Relaxed structures from a DFT study of interstitial F at the Ga core of the 30° Shockley partial in GaSb (F-43m)

They can include metastable forms and reference structures, such as a clean host or a free molecule. Learned potentials proposed many of the starting structures, and made any amorphous part.

The defect in the perfect supercell (FGa288Sb288, charge +1), relaxed in r2SCAN:
577
Lattice="22.5373 -21.2484 0 22.5373 21.2484 0 0 0 17.3492" pbc="T T T"
Sb 22.542 -18.588 0.003
Ga 25.047 -17.705 0.003
Sb 17.536 -15.03 0.004
Sb 25.045 -15.049 0.002
Ga 20.043 -14.153 0.003
Ga 27.549 -14.167 0.003
Sb 12.522 -11.499 0.002
Sb 20.04 -11.5 0.002
Sb 27.548 -11.509 0.002
Ga 15.027 -10.617 0.002
Ga 22.544 -10.619 0.001
Ga 30.053 -10.626 0.004
Sb 15.027 -7.964 0.002
Sb 22.543 -7.965 0.001
Sb 30.056 -7.964 0
Ga 10.017 -7.081 0.002
Ga 17.532 -7.082 0.001
Ga 25.046 -7.079 0.001
Ga 32.565 -7.088 0.017
Sb 10.017 -4.427 0.001
Sb 17.532 -4.427 0.001
Sb 25.044 -4.424 0.001
Sb 40.047 -4.429 0.002
Ga 5.008 -3.542 0.001
Ga 12.522 -3.545 0.001
Ga 20.037 -3.544 0.001
Ga 27.546 -3.534 0.002
Sb 5.008 -0.888 0.001
Sb 12.522 -0.891 0.002
Sb 20.037 -0.89 0.002
Sb 27.546 -0.88 0.002
Sb 42.576 -0.881 0.005
Sb 35.036 -0.748 0.046
Ga 0.008 0.003 0.004
Ga 7.512 -0.007 0.002
Ga 15.027 -0.01 0.002
Ga 22.539 0 0.002
Ga 30.045 0.014 0.007
Ga 37.575 0.054 0.02
Sb 7.51 2.647 0.002
Sb 15.027 2.645 0.003
Sb 22.539 2.655 0.002
Sb 30.048 2.668 0.004
Sb 37.569 2.7 0.008
Ga 10.015 3.523 0.003
Ga 17.533 3.524 0.002
Ga 25.041 3.544 0.002
Ga 32.547 3.565 0.007
Ga 40.08 3.568 0.006
Sb 10.012 6.176 0.004
Sb 17.535 6.178 0.004
Sb 25.042 6.199 0.002
Sb 32.552 6.216 0.003
Ga 12.518 7.046 0.005
Ga 20.035 7.073 0.004
Ga 27.545 7.087 0.002
Ga 35.058 7.097 0.003
Sb 12.517 9.699 0.008
Sb 20.037 9.73 0.004
Sb 27.545 9.742 0.002
Ga 15.052 10.486 0.047
Ga 22.539 10.622 0.001
Ga 30.049 10.63 0.002
Sb 22.539 13.278 0.003
Sb 30.049 13.284 0.002
Ga 25.043 14.166 0.001
Sb 25.04 16.821 0.001
Ga 34.99 -3.381 0.104
Sb 15.076 13.125 0.086
Sb 36.322 -4.427 2.148
Ga 21.292 -17.699 2.171
Sb 28.798 -15.055 2.171
Sb 21.29 -15.045 2.171
Ga 16.282 -14.151 2.173
Ga 23.794 -14.162 2.171
Sb 16.281 -11.498 2.171
Sb 23.793 -11.507 2.17
Sb 31.301 -11.518 2.171
Ga 11.269 -10.617 2.171
Ga 18.786 -10.618 2.171
Ga 26.296 -10.623 2.171
Sb 11.269 -7.963 2.171
Sb 18.786 -7.964 2.17
Sb 26.297 -7.967 2.169
Sb 33.802 -7.986 2.178
Ga 13.774 -7.081 2.17
Ga 21.29 -7.082 2.17
Ga 28.8 -7.081 2.17
Ga 36.296 -7.099 2.16
Sb 6.259 -4.426 2.17
Sb 13.775 -4.427 2.17
Sb 21.29 -4.428 2.17
Sb 28.801 -4.423 2.167
Ga 8.764 -3.543 2.17
Ga 16.28 -3.545 2.17
Ga 23.792 -3.539 2.17
Ga 31.303 -3.535 2.17
Ga 38.818 -3.52 2.174
Sb 1.255 -0.883 2.172
Sb 8.764 -0.889 2.171
Sb 16.28 -0.891 2.171
Sb 23.791 -0.884 2.17
Sb 31.298 -0.875 2.174
Sb 38.819 -0.867 2.174
Ga 3.76 0.001 2.171
Ga 11.27 -0.01 2.171
Ga 18.784 -0.008 2.171
Ga 26.293 0.005 2.171
Ga 41.327 0.014 2.171
Ga 33.775 0.072 2.227
Sb 11.269 2.644 2.172
Sb 18.785 2.646 2.172
Sb 3.758 2.656 2.171
Sb 26.294 2.66 2.171
Sb 33.797 2.712 2.19
Sb 41.324 2.668 2.172
Ga 6.263 3.537 2.171
Ga 13.774 3.522 2.173
Ga 21.287 3.537 2.171
Ga 28.795 3.55 2.173
Ga 36.311 3.569 2.18
Sb 13.775 6.176 2.175
Sb 21.288 6.193 2.172
Sb 28.797 6.205 2.172
Sb 36.312 6.22 2.174
Ga 16.29 7.025 2.19
Ga 8.765 7.072 2.171
Ga 23.79 7.083 2.171
Ga 31.299 7.095 2.173
Sb 16.304 9.671 2.213
Sb 23.79 9.739 2.171
Sb 31.301 9.749 2.171
Ga 11.269 10.601 2.172
Ga 18.786 10.618 2.171
Ga 26.293 10.627 2.171
Sb 18.78 13.281 2.168
Sb 26.293 13.282 2.171
Ga 21.286 14.166 2.169
Ga 28.797 14.168 2.17
Sb 21.28 16.823 2.166
Ga 23.788 17.71 2.167
Sb 22.541 -18.588 4.339
Ga 25.046 -17.705 4.339
Sb 17.532 -15.042 4.34
Sb 25.044 -15.05 4.339
Ga 20.038 -14.16 4.339
Ga 27.548 -14.167 4.339
Sb 12.522 -11.498 4.341
Sb 20.037 -11.506 4.339
Sb 27.547 -11.511 4.338
Ga 15.027 -10.617 4.34
Ga 22.541 -10.622 4.339
Ga 30.05 -10.628 4.339
Sb 15.028 -7.964 4.339
Sb 22.542 -7.968 4.338
Sb 30.049 -7.971 4.338
Ga 10.016 -7.08 4.339
Ga 17.533 -7.082 4.339
Ga 25.044 -7.081 4.337
Ga 32.549 -7.083 4.342
Sb 10.016 -4.426 4.339
Sb 17.533 -4.428 4.339
Sb 25.045 -4.426 4.337
Sb 32.555 -4.427 4.335
Sb 40.067 -4.423 4.336
Ga 5.007 -3.54 4.337
Ga 12.522 -3.545 4.339
Ga 20.037 -3.545 4.338
Ga 27.547 -3.537 4.338
Ga 35.056 -3.541 4.324
Sb 5.01 -0.885 4.339
Sb 12.522 -0.891 4.34
Sb 20.038 -0.892 4.338
Sb 27.544 -0.882 4.34
Sb 35.061 -0.879 4.344
Sb 42.573 -0.879 4.339
Ga 0.004 0.005 4.339
Ga 7.514 -0.002 4.339
Ga 15.027 -0.01 4.34
Ga 22.539 -0.001 4.34
Ga 30.044 0.008 4.343
Ga 37.561 0.016 4.342
Sb 15.028 2.644 4.341
Sb 7.514 2.653 4.339
Sb 22.539 2.655 4.34
Sb 30.048 2.664 4.342
Sb 37.564 2.67 4.341
Ga 10.019 3.534 4.339
Ga 17.536 3.516 4.347
Ga 25.041 3.544 4.34
Ga 40.07 3.552 4.34
Sb 10.018 6.191 4.339
Sb 25.042 6.199 4.34
Sb 32.55 6.223 4.348
Ga 12.523 7.07 4.34
Ga 20.036 7.079 4.34
Ga 27.544 7.088 4.34
Ga 35.057 7.098 4.343
Sb 12.523 9.727 4.341
Sb 20.037 9.737 4.341
Sb 27.545 9.743 4.34
Ga 15.024 10.617 4.34
Ga 22.54 10.624 4.34
Ga 30.048 10.632 4.339
Sb 15.025 13.281 4.333
Sb 22.536 13.281 4.339
Sb 30.048 13.286 4.339
Ga 17.528 14.168 4.336
Ga 25.041 14.168 4.338
Sb 25.038 16.823 4.337
Ga 20.035 17.714 4.336
Ga 32.541 3.574 4.358
Sb 17.542 6.168 4.356
Ga 21.29 -17.701 6.507
Sb 28.8 -15.053 6.507
Sb 21.288 -15.047 6.507
Ga 16.279 -14.158 6.508
Ga 23.793 -14.164 6.507
Sb 16.28 -11.504 6.507
Sb 23.792 -11.509 6.507
Sb 31.303 -11.515 6.507
Ga 11.268 -10.615 6.508
Ga 18.785 -10.621 6.507
Ga 26.296 -10.624 6.507
Sb 11.269 -7.962 6.508
Sb 18.785 -7.967 6.507
Sb 26.294 -7.969 6.506
Sb 33.808 -7.974 6.504
Ga 13.774 -7.081 6.508
Ga 21.29 -7.083 6.507
Ga 28.796 -7.082 6.505
Ga 36.309 -7.085 6.503
Sb 6.258 -4.424 6.507
Sb 13.775 -4.427 6.508
Sb 21.29 -4.429 6.507
Sb 28.799 -4.426 6.505
Sb 36.312 -4.426 6.494
Ga 8.764 -3.541 6.507
Ga 16.28 -3.546 6.507
Ga 23.792 -3.541 6.506
Ga 31.3 -3.536 6.503
Ga 38.813 -3.531 6.502
Sb 1.254 -0.882 6.507
Sb 8.766 -0.887 6.507
Sb 16.281 -0.892 6.508
Sb 23.791 -0.886 6.508
Sb 31.302 -0.881 6.507
Sb 38.817 -0.876 6.506
Ga 3.759 0.002 6.507
Ga 11.271 -0.005 6.507
Ga 18.787 -0.015 6.509
Ga 26.292 0.004 6.509
Ga 33.803 0.008 6.51
Ga 41.322 0.009 6.507
Sb 18.79 2.637 6.511
Sb 3.759 2.657 6.507
Sb 11.271 2.651 6.507
Sb 26.292 2.659 6.509
Sb 33.807 2.665 6.509
Sb 41.322 2.664 6.507
Ga 6.263 3.539 6.507
Ga 13.776 3.531 6.508
Ga 21.288 3.539 6.508
Ga 28.794 3.548 6.509
Ga 36.309 3.555 6.508
Sb 13.776 6.187 6.508
Sb 21.289 6.196 6.509
Sb 28.796 6.203 6.509
Sb 36.311 6.208 6.508
Ga 8.766 7.077 6.507
Ga 16.278 7.074 6.508
Ga 23.791 7.084 6.508
Ga 31.295 7.103 6.513
Sb 16.279 9.734 6.508
Sb 23.791 9.74 6.509
Sb 31.299 9.754 6.51
Ga 11.268 10.617 6.506
Ga 18.782 10.623 6.507
Ga 26.294 10.628 6.508
Sb 18.78 13.281 6.506
Sb 26.292 13.283 6.507
Ga 21.285 14.169 6.506
Ga 28.796 14.17 6.507
Sb 21.285 16.825 6.505
Ga 23.79 17.711 6.506
Sb 22.541 -18.588 8.675
Ga 25.046 -17.705 8.675
Sb 17.532 -15.043 8.676
Sb 25.044 -15.05 8.676
Ga 20.037 -14.16 8.675
Ga 27.548 -14.167 8.675
Sb 12.521 -11.499 8.675
Sb 20.037 -11.506 8.676
Sb 27.547 -11.511 8.675
Ga 15.027 -10.618 8.675
Ga 22.541 -10.623 8.675
Ga 30.05 -10.629 8.674
Sb 15.028 -7.965 8.676
Sb 22.541 -7.968 8.676
Sb 30.048 -7.972 8.673
Ga 10.016 -7.079 8.676
Ga 17.533 -7.083 8.676
Ga 25.044 -7.082 8.675
Ga 32.547 -7.084 8.664
Sb 10.016 -4.425 8.676
Sb 17.533 -4.429 8.676
Sb 25.044 -4.427 8.675
Sb 32.553 -4.428 8.671
Sb 40.069 -4.422 8.668
Ga 5.008 -3.539 8.676
Ga 12.522 -3.544 8.676
Ga 20.038 -3.547 8.676
Ga 27.545 -3.538 8.672
Ga 35.053 -3.537 8.659
Sb 5.01 -0.884 8.675
Sb 12.523 -0.89 8.675
Sb 20.038 -0.894 8.678
Sb 27.546 -0.883 8.676
Sb 35.061 -0.879 8.677
Sb 42.574 -0.879 8.675
Ga 0.005 0.005 8.675
Ga 7.515 -0.002 8.675
Ga 15.028 -0.009 8.675
Ga 22.539 -0.001 8.676
Ga 30.047 0.006 8.675
Ga 37.563 0.015 8.671
Sb 15.028 2.646 8.675
Sb 7.514 2.654 8.675
Sb 22.54 2.655 8.677
Sb 30.049 2.662 8.676
Sb 37.564 2.669 8.675
Ga 10.019 3.535 8.675
Ga 17.534 3.525 8.672
Ga 25.041 3.544 8.677
Ga 32.547 3.559 8.669
Ga 40.07 3.551 8.675
Sb 10.018 6.191 8.675
Sb 17.537 6.179 8.668
Sb 25.042 6.199 8.677
Sb 32.552 6.213 8.674
Ga 12.523 7.071 8.675
Ga 20.035 7.081 8.677
Ga 27.544 7.088 8.677
Ga 35.057 7.096 8.674
Sb 12.523 9.728 8.672
Sb 20.035 9.739 8.676
Sb 27.545 9.743 8.677
Ga 15.025 10.615 8.676
Ga 22.538 10.626 8.676
Ga 30.047 10.634 8.678
Sb 15.027 13.277 8.672
Sb 22.536 13.282 8.675
Sb 30.048 13.288 8.677
Ga 17.529 14.17 8.675
Ga 25.041 14.169 8.676
Sb 25.04 16.824 8.675
Ga 20.037 17.715 8.673
Ga 21.292 -17.699 10.844
Sb 28.799 -15.055 10.844
Sb 21.289 -15.045 10.844
Ga 16.281 -14.154 10.843
Ga 23.794 -14.163 10.844
Sb 16.28 -11.501 10.844
Sb 23.792 -11.508 10.844
Sb 31.3 -11.519 10.843
Ga 11.269 -10.617 10.844
Ga 18.786 -10.619 10.844
Ga 26.296 -10.624 10.843
Sb 11.269 -7.963 10.844
Sb 18.785 -7.965 10.845
Sb 26.295 -7.969 10.844
Sb 33.799 -7.987 10.829
Ga 13.775 -7.081 10.844
Ga 21.29 -7.083 10.845
Ga 28.798 -7.083 10.841
Ga 36.29 -7.095 10.832
Sb 6.259 -4.424 10.845
Sb 13.775 -4.427 10.844
Sb 21.29 -4.429 10.845
Sb 28.796 -4.427 10.842
Sb 36.326 -4.431 10.822
Ga 8.764 -3.542 10.844
Ga 16.28 -3.545 10.844
Ga 23.792 -3.54 10.843
Ga 31.296 -3.539 10.834
Ga 38.822 -3.52 10.832
Sb 1.256 -0.882 10.843
Sb 8.765 -0.888 10.844
Sb 16.28 -0.891 10.844
Sb 23.792 -0.885 10.845
Sb 31.3 -0.88 10.846
Sb 38.82 -0.868 10.839
Ga 3.76 0.001 10.844
Ga 11.27 -0.008 10.844
Ga 18.784 -0.008 10.844
Ga 26.293 0.004 10.844
Ga 33.788 0.041 10.817
Ga 41.328 0.014 10.843
Sb 11.27 2.647 10.843
Sb 18.785 2.646 10.843
Sb 3.759 2.656 10.844
Sb 26.294 2.659 10.845
Sb 33.803 2.688 10.84
Sb 41.323 2.668 10.843
Ga 6.263 3.538 10.844
Ga 13.774 3.525 10.843
Ga 21.287 3.538 10.844
Ga 28.795 3.549 10.844
Ga 36.311 3.565 10.837
Sb 13.775 6.18 10.841
Sb 21.288 6.194 10.844
Sb 28.797 6.204 10.845
Sb 36.311 6.216 10.842
Ga 16.285 7.045 10.836
Ga 8.765 7.073 10.844
Ga 23.79 7.084 10.845
Ga 31.299 7.095 10.843
Sb 16.293 9.696 10.822
Sb 23.79 9.739 10.844
Sb 31.301 9.748 10.844
Ga 11.268 10.602 10.841
Ga 18.784 10.622 10.846
Ga 26.293 10.627 10.845
Sb 18.779 13.284 10.845
Sb 26.293 13.282 10.844
Ga 21.287 14.168 10.845
Ga 28.796 14.17 10.845
Sb 21.284 16.825 10.842
Ga 23.791 17.711 10.845
Ga 34.99 -3.465 12.89
Sb 15.06 13.199 12.948
Sb 22.542 -18.587 13.012
Ga 25.047 -17.705 13.012
Sb 17.535 -15.033 13.012
Sb 25.045 -15.049 13.012
Ga 20.041 -14.155 13.012
Ga 27.549 -14.168 13.012
Sb 12.522 -11.499 13.013
Sb 20.039 -11.501 13.013
Sb 27.547 -11.511 13.012
Ga 15.028 -10.617 13.013
Ga 22.544 -10.62 13.013
Ga 30.051 -10.632 13.011
Sb 15.027 -7.964 13.013
Sb 22.543 -7.966 13.013
Sb 30.049 -7.971 13.012
Ga 10.017 -7.081 13.013
Ga 17.533 -7.082 13.013
Ga 25.046 -7.08 13.013
Ga 32.557 -7.097 12.99
Sb 10.017 -4.426 13.013
Sb 17.532 -4.428 13.013
Sb 25.044 -4.424 13.013
Sb 32.534 -4.433 13.016
Sb 40.061 -4.42 13.002
Ga 5.008 -3.541 13.013
Ga 12.522 -3.545 13.013
Ga 20.037 -3.544 13.013
Ga 27.545 -3.535 13.01
Sb 5.008 -0.886 13.013
Sb 12.522 -0.891 13.013
Sb 20.037 -0.89 13.013
Sb 27.546 -0.88 13.013
Sb 42.577 -0.876 13.011
Sb 35.054 -0.807 13.004
Ga 0.009 0.006 13.011
Ga 7.513 -0.005 13.013
Ga 15.027 -0.009 13.013
Ga 22.539 0 13.013
Ga 30.045 0.013 13.01
Ga 37.577 0.046 12.997
Sb 7.511 2.649 13.013
Sb 15.027 2.645 13.012
Sb 22.539 2.655 13.013
Sb 30.049 2.667 13.013
Sb 37.566 2.693 13.009
Ga 10.017 3.527 13.012
Ga 17.533 3.523 13.012
Ga 25.041 3.544 13.013
Ga 32.547 3.565 13.01
Ga 40.077 3.563 13.01
Sb 10.014 6.181 13.011
Sb 17.536 6.177 13.01
Sb 25.042 6.199 13.013
Sb 32.552 6.216 13.012
Ga 12.521 7.053 13.011
Ga 20.035 7.074 13.012
Ga 27.545 7.087 13.013
Ga 35.058 7.096 13.012
Sb 12.519 9.708 13.008
Sb 20.036 9.731 13.011
Sb 27.545 9.742 13.013
Ga 15.041 10.543 12.987
Ga 22.539 10.622 13.014
Ga 30.049 10.63 13.013
Sb 22.539 13.279 13.011
Sb 30.049 13.284 13.013
Ga 17.542 14.161 13.028
Ga 25.043 14.167 13.013
Sb 25.04 16.822 13.013
Ga 20.038 17.713 13.013
Ga 21.311 -17.679 15.182
Sb 28.787 -15.069 15.182
Sb 21.299 -15.029 15.182
Ga 16.282 -14.152 15.182
Ga 23.803 -14.154 15.182
Sb 31.272 -11.555 15.183
Sb 16.281 -11.499 15.182
Sb 23.798 -11.501 15.182
Ga 11.269 -10.617 15.182
Ga 18.786 -10.618 15.182
Ga 26.301 -10.62 15.182
Sb 33.732 -8.06 15.178
Sb 11.269 -7.963 15.182
Sb 18.786 -7.964 15.182
Sb 26.3 -7.964 15.181
Ga 36.32 -7.689 15.203
Ga 13.774 -7.081 15.182
Ga 21.29 -7.081 15.182
Ga 28.802 -7.078 15.181
Sb 6.259 -4.426 15.182
Sb 13.775 -4.427 15.182
Sb 21.289 -4.427 15.182
Sb 28.796 -4.422 15.18
Sb 36.308 -3.735 15.174
Ga 8.764 -3.543 15.182
Ga 16.279 -3.545 15.182
Ga 23.792 -3.539 15.181
Ga 31.291 -3.52 15.182
Ga 38.941 -3.394 15.173
Sb 1.252 -0.885 15.182
Sb 8.764 -0.889 15.182
Sb 16.28 -0.891 15.182
Sb 23.791 -0.884 15.182
Sb 31.297 -0.868 15.183
Sb 38.862 -0.757 15.184
Ga 3.757 -0.003 15.182
Ga 11.27 -0.009 15.182
Ga 18.784 -0.009 15.182
Ga 26.293 0.005 15.182
Ga 33.787 0.047 15.187
Ga 41.381 0.067 15.184
Sb 11.269 2.645 15.182
Sb 18.786 2.645 15.182
Sb 3.753 2.651 15.182
Sb 26.294 2.66 15.182
Sb 33.803 2.695 15.181
Sb 41.342 2.707 15.183
Ga 6.257 3.527 15.182
Ga 13.774 3.523 15.182
Ga 21.287 3.538 15.182
Ga 28.795 3.55 15.183
Ga 36.312 3.566 15.183
Sb 13.774 6.178 15.182
Sb 21.287 6.194 15.182
Sb 28.797 6.204 15.182
Sb 36.312 6.217 15.182
Ga 8.753 7.044 15.182
Ga 16.283 7.048 15.18
Ga 23.79 7.082 15.182
Ga 31.299 7.095 15.183
Sb 16.286 9.701 15.181
Sb 23.791 9.738 15.182
Sb 31.301 9.748 15.182
Ga 11.236 10.535 15.182
Ga 18.785 10.603 15.182
Ga 26.294 10.626 15.182
Sb 18.793 13.263 15.181
Sb 26.293 13.281 15.182
Ga 21.294 14.165 15.181
Ga 28.797 14.168 15.182
Sb 21.283 16.821 15.18
Ga 23.79 17.709 15.181
F 36.427 -5.767 15.468
Sb 32.554 -4.42 17.338
Ga 17.532 14.148 17.334
Ga 20.027 17.706 17.345
